{"formula": "amorphous oxide with a metal composition of In:Ga:Zn = 2:3:1", "case": "O atom (bonded to 1 In and 2 Ga; 1.75 Å from the defect) at interstitial H (charge -1; as a hydroxyl; nearest metals Ga at 2.3 Å, Ga at 2.3 Å, Ga at 2.7 Å, In at 2.8 Å and In at 2.9 Å)", "xc": "r2SCAN", "remark": "not checked against measurements; a learned potential made the glass; metals trap two of the electrons, and in HSE06 such forms are almost never as stable as charge +1; without the cell's charged background, about 0.2 eV higher per unit of positive charge; with the core hole its sign may differ", "initial-state O 1s binding-energy shift (relative to its element's mean in the defect-free film) [eV]": 0.33, "initial-state O 1s binding-energy shift (relative to the same atom without the defect) [eV]": 0.15}
{"formula": "amorphous Ga-Zn mixed oxide with a molar Ga-to-Zn ratio of 5:1", "case": "O atom (bonded to 3 Ga and 1 Zn; 3.76 Å from the defect) at an O vacancy (charge +2; the missing O was bonded to 2 Ga and 1 Zn; nearest metals Ga at 1.8 Å, Zn at 2.4 Å, Ga at 2.5 Å, Ga at 3.2 Å and Ga at 3.5 Å)", "xc": "r2SCAN", "remark": "not checked against measurements; a learned potential made the glass; without the cell's charged background, about 0.2 eV higher per unit of positive charge; with the core hole its sign may differ", "initial-state O 1s binding-energy shift (relative to its element's mean in the defect-free film) [eV]": 0.03, "initial-state O 1s binding-energy shift (relative to the same atom without the defect) [eV]": 0.37}
{"formula": "amorphous In-Ga-Zn oxide (In:Ga:Zn = 4:1:1)", "case": "O atom (bonded to 3 In; 3.49 Å from the defect) at interstitial H (charge +1; as a hydroxyl; nearest metals In at 2.6 Å, In at 2.7 Å, In at 2.7 Å, In at 3.0 Å and In at 3.1 Å)", "xc": "r2SCAN", "remark": "not checked against measurements; a learned potential made the glass; without the cell's charged background, about 0.2 eV higher per unit of positive charge; with the core hole its sign may differ", "initial-state O 1s binding-energy shift (relative to its element's mean in the defect-free film) [eV]": 0.10, "initial-state O 1s binding-energy shift (relative to the same atom without the defect) [eV]": 0.01}
{"formula": "amorphous Ga-Zn mixed oxide with a molar Ga-to-Zn ratio of 1:5", "case": "O atom (bonded to 4 Zn; 2.59 Å from the defect) at an O vacancy with one H 2.3 Å away (charge -1; as H on metal; the missing O was bonded to 1 Ga and 3 Zn; the metals nearest to the vacant site are Zn at 1.3 Å, Ga at 1.5 Å, Zn at 2.0 Å, Zn at 2.4 Å and Zn at 3.5 Å)", "xc": "r2SCAN", "remark": "not checked against measurements; a learned potential made the glass; metals trap two of the electrons, and in HSE06 such forms are almost never as stable as charge +1; without the cell's charged background, about 0.2 eV higher per unit of positive charge; with the core hole its sign may differ", "initial-state O 1s binding-energy shift (relative to its element's mean in the defect-free film) [eV]": -0.16, "initial-state O 1s binding-energy shift (relative to the same atom without the defect) [eV]": 0.20}
{"formula": "amorphous In-Ga-Zn oxide (In:Ga:Zn = 1:3:2)", "case": "O atom (bonded to 2 Ga and 1 Zn; 3.38 Å from the defect) at an O vacancy holding two H (charge 0; as two H on metals; the missing O was bonded to 2 Ga and 2 Zn; nearest metals Zn at 1.9 Å, Ga at 2.0 Å, Ga at 2.1 Å, Zn at 2.4 Å and Zn at 3.4 Å)", "xc": "r2SCAN", "remark": "not checked against measurements; a learned potential made the glass; with the core hole its sign may differ", "initial-state O 1s binding-energy shift (relative to its element's mean in the defect-free film) [eV]": 0.03, "initial-state O 1s binding-energy shift (relative to the same atom without the defect) [eV]": -0.10}
{"formula": "amorphous oxide with a metal composition of In:Ga:Zn = 2:1:2", "case": "O atom (bonded to 1 In, 1 Ga and 2 Zn; 3.55 Å from the defect) at interstitial H (charge +1; as a hydroxyl; nearest metals Zn at 2.5 Å, Ga at 2.5 Å, Zn at 2.5 Å, In at 2.7 Å and In at 2.7 Å)", "xc": "r2SCAN", "remark": "not checked against measurements; a learned potential made the glass; includes a lasting rearrangement of the glass; without the cell's charged background, about 0.2 eV higher per unit of positive charge; with the core hole its sign may differ", "initial-state O 1s binding-energy shift (relative to its element's mean in the defect-free film) [eV]": 0.44, "initial-state O 1s binding-energy shift (relative to the same atom without the defect) [eV]": -0.04}
{"formula": "amorphous oxide with a metal composition of In:Ga:Zn = 1:1:4", "case": "O atom (bonded to 1 In, 1 Ga and 1 Zn; 3.29 Å from the defect) at an O vacancy (charge +2; the missing O was bonded to 1 Ga and 3 Zn; nearest metals Ga at 1.8 Å, Zn at 2.0 Å, Zn at 2.3 Å, Zn at 2.5 Å and Ga at 2.9 Å)", "xc": "r2SCAN", "remark": "not checked against measurements; a learned potential made the glass; without the cell's charged background, about 0.2 eV higher per unit of positive charge; with the core hole its sign may differ", "initial-state O 1s binding-energy shift (relative to its element's mean in the defect-free film) [eV]": 0.00, "initial-state O 1s binding-energy shift (relative to the same atom without the defect) [eV]": 0.07}
{"formula": "amorphous oxide with a metal composition of In:Ga:Zn = 5:1:3", "case": "O atom (bonded to 2 In and 2 Zn; 3.80 Å from the defect) at an O vacancy (charge +2; the missing O was bonded to 3 In and 1 Zn; nearest metals Zn at 2.2 Å, In at 2.4 Å, In at 2.5 Å, In at 2.6 Å and In at 3.0 Å)", "xc": "r2SCAN", "remark": "not checked against measurements; a learned potential made the glass; without the cell's charged background, about 0.2 eV higher per unit of positive charge; with the core hole its sign may differ", "initial-state O 1s binding-energy shift (relative to its element's mean in the defect-free film) [eV]": -0.40, "initial-state O 1s binding-energy shift (relative to the same atom without the defect) [eV]": -0.23}
{"formula": "a-InGaZnO4 (cooling rate 3 K/ps)", "case": "O atom (bonded to 1 In, 1 Ga and 2 Zn; 3.35 Å from the defect) at an O vacancy (charge 0; the missing O was bonded to 1 In, 1 Ga and 1 Zn; nearest metals Ga at 1.6 Å, Zn at 1.6 Å, In at 1.9 Å, Ga at 3.5 Å and Ga at 3.6 Å)", "xc": "r2SCAN", "remark": "not checked against measurements; a learned potential made the glass; with the core hole its sign may differ", "initial-state O 1s binding-energy shift (relative to its element's mean in the defect-free film) [eV]": -0.26, "initial-state O 1s binding-energy shift (relative to the same atom without the defect) [eV]": 0.01}
{"formula": "amorphous In-Ga-Zn oxide (In:Ga:Zn = 3:2:1)", "case": "O atom (bonded to 2 In and 1 Ga; 3.27 Å from the defect) at an O vacancy holding one H (charge +1; as H on metal; the missing O was bonded to 2 In and 1 Ga; nearest metals Ga at 1.8 Å, In at 2.2 Å, In at 2.3 Å, In at 3.6 Å and Ga at 3.7 Å)", "xc": "r2SCAN", "remark": "not checked against measurements; a learned potential made the glass; without the cell's charged background, about 0.2 eV higher per unit of positive charge; with the core hole its sign may differ", "initial-state O 1s binding-energy shift (relative to its element's mean in the defect-free film) [eV]": -0.17, "initial-state O 1s binding-energy shift (relative to the same atom without the defect) [eV]": 0.23}
{"formula": "amorphous Ga-Zn oxide (Ga:Zn = 1:2)", "case": "O atom (bonded to 4 Zn; 2.47 Å from the defect) at an O vacancy (charge +2; the missing O was bonded to 1 Ga and 2 Zn; nearest metals Zn at 2.0 Å, Ga at 2.0 Å, Zn at 2.2 Å, Ga at 3.2 Å and Zn at 3.2 Å)", "xc": "r2SCAN", "remark": "not checked against measurements; a learned potential made the glass; includes a lasting rearrangement of the glass; without the cell's charged background, about 0.2 eV higher per unit of positive charge; with the core hole its sign may differ", "initial-state O 1s binding-energy shift (relative to its element's mean in the defect-free film) [eV]": -0.69, "initial-state O 1s binding-energy shift (relative to the same atom without the defect) [eV]": 0.11}
{"formula": "amorphous oxide with a metal composition of In:Ga:Zn = 10:1:1", "case": "O atom (bonded to 3 In; 3.47 Å from the defect) at an O vacancy with one H 2.5 Å away (charge -1; as H on metal; the missing O was bonded to 2 In and 1 Ga; the metals nearest to the vacant site are In at 1.4 Å, Ga at 1.6 Å, In at 2.2 Å, In at 3.2 Å and In at 3.5 Å)", "xc": "r2SCAN", "remark": "not checked against measurements; a learned potential made the glass; metals trap two of the electrons, and in HSE06 such forms are almost never as stable as charge +1; without the cell's charged background, about 0.2 eV higher per unit of positive charge; with the core hole its sign may differ", "initial-state O 1s binding-energy shift (relative to its element's mean in the defect-free film) [eV]": -0.10, "initial-state O 1s binding-energy shift (relative to the same atom without the defect) [eV]": 0.03}
{"formula": "amorphous Ga-Zn mixed oxide with a molar Ga-to-Zn ratio of 2:1", "case": "O atom (bonded to 3 Ga; to 2 Ga without the defect; 3.33 Å from the defect) at interstitial H (charge -1; as a hydroxyl; nearest metals Ga at 2.5 Å, Ga at 2.7 Å, Ga at 3.1 Å, Ga at 3.3 Å and Ga at 3.3 Å)", "xc": "r2SCAN", "remark": "not checked against measurements; a learned potential made the glass; metals trap two of the electrons; includes a lasting rearrangement of the glass; without the cell's charged background, about 0.2 eV higher per unit of positive charge; with the core hole its sign may differ", "initial-state O 1s binding-energy shift (relative to its element's mean in the defect-free film) [eV]": 0.15, "initial-state O 1s binding-energy shift (relative to the same atom without the defect) [eV]": 0.61}
{"formula": "amorphous In-Ga-Zn oxide (In:Ga:Zn = 1:3:6)", "case": "O atom (bonded to 1 In, 1 Ga and 1 Zn; 3.94 Å from the defect) at interstitial H (charge -1; as H on metal; nearest metals Zn at 1.7 Å, Zn at 1.9 Å, Zn at 2.0 Å, Zn at 3.1 Å and Zn at 3.4 Å)", "xc": "r2SCAN", "remark": "not checked against measurements; a learned potential made the glass; usually not the lowest form at this charge; includes a lasting rearrangement of the glass; without the cell's charged background, about 0.2 eV higher per unit of positive charge; with the core hole its sign may differ", "initial-state O 1s binding-energy shift (relative to its element's mean in the defect-free film) [eV]": -0.60, "initial-state O 1s binding-energy shift (relative to the same atom without the defect) [eV]": -0.03}
{"formula": "amorphous In-Zn mixed oxide with a molar In-to-Zn ratio of 2:1", "case": "O atom (bonded to 3 In; 2.58 Å from the defect) at interstitial H (charge -1; as H on metal; nearest metals Zn at 1.6 Å, Zn at 1.8 Å, Zn at 2.9 Å, In at 2.9 Å and In at 3.1 Å)", "xc": "r2SCAN", "remark": "not checked against measurements; a learned potential made the glass; usually not the lowest form at this charge; without the cell's charged background, about 0.2 eV higher per unit of positive charge; with the core hole its sign may differ", "initial-state O 1s binding-energy shift (relative to its element's mean in the defect-free film) [eV]": -0.39, "initial-state O 1s binding-energy shift (relative to the same atom without the defect) [eV]": -0.13}
{"formula": "amorphous In-Zn mixed oxide with a molar In-to-Zn ratio of 1:2", "case": "O atom (bonded to 4 Zn; 2.72 Å from the defect) at an O vacancy with one H 2.9 Å away (charge -1; as H on metal; the missing O was bonded to 4 Zn; the metals nearest to the vacant site are Zn at 1.5 Å, Zn at 1.6 Å, Zn at 1.8 Å, Zn at 2.3 Å and Zn at 3.2 Å)", "xc": "r2SCAN", "remark": "not checked against measurements; a learned potential made the glass; it may ionize in a larger cell; metals trap two of the electrons, and in HSE06 such forms are almost never as stable as charge +1; without the cell's charged background, about 0.2 eV higher per unit of positive charge; with the core hole its sign may differ", "initial-state O 1s binding-energy shift (relative to its element's mean in the defect-free film) [eV]": -0.31, "initial-state O 1s binding-energy shift (relative to the same atom without the defect) [eV]": -0.24}